Calculated properties

* AlMnNi2(1 1 0) surface (Fm-3m), d_slab = 4.0 Å: PBEsol mean distance to the nearest neighbour 2.413 Å, distance between the film's outermost nuclei 2.246 Å, shortest distance between two atoms 2.402 Å
* zinc(II) selenide(1 1 0) surface, d_slab = 8.0 Å: PBEsol mean distance to the nearest neighbour 2.394 Å, distance between the film's outermost nuclei 6.363 Å, shortest distance between two atoms 2.384 Å
* AlIn2P3(0 1 0) surface (Cc), d_slab = 10.5 Å: r2SCAN mean distance to the nearest neighbour 2.405 Å, distance between the film's outermost nuclei 8.938 Å, shortest distance between two atoms 2.266 Å
* HfSSe5Sn2 (Cm), ultrathin sheet, 1L: PBE+D3(BJ) mean distance to the nearest neighbour 2.642 Å, height between the outermost atoms 3.398 Å, lattice constant a 3.783 Å, lattice constant b 19.64 Å
* GaN2Sc(0 1 0) surface (Pmmn), d_slab = 6.7 Å: PBE mean distance to the nearest neighbour 2.157 Å, distance between the film's outermost nuclei 4.467 Å, shortest distance between two atoms 2.126 Å
* alpha-tin(II) sulfide (Pnma), ultrathin sheet, 3-layer slab: rVV10 mean distance to the nearest neighbour 2.658 Å, height between the outermost atoms 14.43 Å, mean spacing of the layers 5.757 Å
* Hg (P63/mmc), (11-20) surface, 11.4 Å film: PBEsol (remark: doubtful) mean distance to the nearest neighbour 3.122 Å
* silicon phosphide (C2/m), ultrathin sheet, 1L: rVV10 mean distance to the nearest neighbour 2.289 Å, height between the outermost atoms 4.718 Å, lattice constant a 3.554 Å, lattice constant b 20.65 Å
* hcp Cu (P63/mmc), (0001) surface, 4.1 Å film: PBEsol mean distance to the nearest neighbour 2.506 Å, distance between the film's outermost nuclei 2.042 Å, shortest distance between two atoms 2.506 Å
* AuSn, (10-10) film, about 8 Å thick, with Cu for the outermost Sn: PBEsol mean distance to the nearest neighbour 2.601 Å, distance from a replaced site to the nearest atom of the rest of the film 2.578 Å
* Nb2CN (C2/m), (010) surface, 4.7 Å film: PBE mean distance to the nearest neighbour 2.141 Å, distance between the film's outermost nuclei 3.214 Å, shortest distance between two atoms 2.092 Å
* Mg3O5Zn2(0 1 0) surface (Immm), d_slab = 6.4 Å: PBE mean distance to the nearest neighbour 2.121 Å, distance between the film's outermost nuclei 4.363 Å, shortest distance between two atoms 2.089 Å
* Ge2Si2TiW(1 1 0) surface (F222), d_slab = 8.2 Å: PBEsol mean distance to the nearest neighbour 2.522 Å, distance between the film's outermost nuclei 7.860 Å, shortest distance between two atoms 2.478 Å
* In4GaP2As3 (R3m), (11-20) surface, 4.2 Å film: PBEsol mean distance to the nearest neighbour 2.484 Å, distance between the film's outermost nuclei 2.856 Å, shortest distance between two atoms 2.289 Å
* MgSSe4Zn4(11-20) surface (R3m), d_slab = 8.1 Å: PBE mean distance to the nearest neighbour 2.406 Å, distance between the film's outermost nuclei 6.812 Å, shortest distance between two atoms 2.281 Å
* InN2Sc(1 0 0) surface (C2/m), d_slab = 13.6 Å: LDA mean distance to the nearest neighbour 2.216 Å, distance between the film's outermost nuclei 11.38 Å, shortest distance between two atoms 2.121 Å